Crystal & Case & Theory & Remark & Result \\
\hline
bare (100)-oriented TiN surface & ordered monolayer of the phosphonic acid C8H19O3P (R-PO(OH)2 → RPO3H* + ½ H2, R = octyl), 3.74 molecules/nm², 1 per cell & optB88-vdW on rev-vdW-DF2 geometries & this kind of calculation missed its lab check; such changes were mostly too negative; noisy by about 0.05 eV & work function shift relative to the uncoated surface 0.44 eV \\
clean Cu(111) & ordered monolayer of the carboxylic acid C12H24O2 (R-COOH → RCOO* + ½ H2, R = undecyl), 4.55 molecules/nm², 1 per cell & optB88-vdW on rev-vdW-DF2 geometries & this kind of calculation missed its lab check; such changes were mostly too negative; noisy by about 0.05 eV & work function shift relative to the uncoated surface -1.01 eV \\
clean W(110) & ordered monolayer of the phosphonic acid C8H19O3P (R-PO(OH)2 → RPO3H* + ½ H2, R = octyl), 3.54 molecules/nm², 1 per cell & r²SCAN+rVV10 on rev-vdW-DF2 geometries & this kind of calculation missed its lab check; such changes were mostly too negative & work function shift relative to the uncoated surface -2.30 eV \\
pristine ($\bar{1}$11) facet of monoclinic-phase HfO$_{2}$ & ordered monolayer of the phosphonic acid C11H25O4P (R-PO(OH)2 → RPO3H* + H*, R = 11-hydroxyundecyl, H* on a surface anion), 4.58 molecules/nm², 2 per cell & BEEF-vdW on rev-vdW-DF2 geometries & this kind of calculation missed its lab check; such changes were mostly too negative; a proton has passed between the heads, so the equation gives their average form & vacuum level shift ΔE$_{vac}$ on coating, excluding band bending -0.88 eV \\
clean Co(0001) & ordered monolayer of the sulfonic acid C8H18O3S (R-SO3H → RSO3* + ½ H2, R = octyl), 4.76 molecules/nm², 1 per cell & r²SCAN+rVV10 on rev-vdW-DF2 geometries & this kind of calculation missed its lab check; such changes were mostly too negative & work function shift relative to the uncoated surface -0.80 eV \\
clean alpha-Al$_{2}$O$_{3}$ (0001) & ordered monolayer of the carboxylic acid C13H26O2 (R-COOH → RCOO* + H*, R = dodecyl, H* on a surface anion), 5.11 molecules/nm², 1 per cell & optB88-vdW on rev-vdW-DF2 geometries & this kind of calculation missed its lab check; such changes were mostly too negative & vacuum level shift ΔE$_{vac}$ on coating, excluding band bending -0.48 eV \\
bare Ag(111) & ordered monolayer of the carboxylic acid C19H38O2 (R-COOH → RCOO* + ½ H2, R = octadecyl), 3.97 molecules per nm², 2 per cell & rev-vdW-DF2 & this kind of calculation missed its lab check; such changes were mostly too negative & work function shift relative to the uncoated surface -0.19 eV \\
clean Ru(0001) & ordered monolayer of the alkyne C14H26 (R-C≡CH → RCC* + ½ H2, R = dodecyl), 5.29 molecules/nm², 1 per cell & optB88-vdW on rev-vdW-DF2 geometries & this kind of calculation missed its lab check; such changes were mostly too negative; noisy by about 0.05 eV & work function shift relative to the uncoated surface -1.48 eV \\
bare Cu2O(111) & ordered monolayer of the thiol C6H6S (R-SH → RS* + H*, R = phenyl, H* on a surface anion), 4.84 molecules per nm², 3 per cell & optB88-vdW on rev-vdW-DF2 geometries & this kind of calculation missed its lab check; such changes were mostly too negative; a non-stoichiometric surface may be more stable; the molecules pull a cation off the surface, and may etch it & vacuum level shift ΔE$_{vac}$ on coating, excluding band bending -1.44 eV \\
hydrogen-terminated silicon (111) surface with a single hydrogen atom on every outermost silicon atom & ordered monolayer of the alkene C4H8 (Si-H* + R-CH=CH2 → Si-CH2CH2R*, R = ethyl), 5.21 molecules/nm², 2 per cell & rev-vdW-DF2 & this kind of calculation missed its lab check; such changes were mostly too negative & vacuum level shift ΔE$_{vac}$ on coating, excluding band bending -0.90 eV \\
bare anatase TiO2(101) & ordered monolayer of the phosphonic acid C4H11O3P (R-PO(OH)2 → RPO3H* + H*, R = butyl, H* on a surface anion), 3.45 molecules per nm², 2 per cell & optB88-vdW on rev-vdW-DF2 geometries & this kind of calculation missed its lab check; such changes were mostly too negative & vacuum level shift ΔE$_{vac}$ on coating, excluding band bending -1.42 eV \\
bare wurtzite ZnO(10-10) & ordered monolayer of the thiol C18H38S (R-SH → RS* + H*, R = octadecyl, H* on a surface anion), 2.98 molecules/nm², 1 per cell & BEEF-vdW on rev-vdW-DF2 geometries & this kind of calculation missed its lab check; such changes were mostly too negative & vacuum level shift ΔE$_{vac}$ on coating, excluding band bending -1.09 eV \\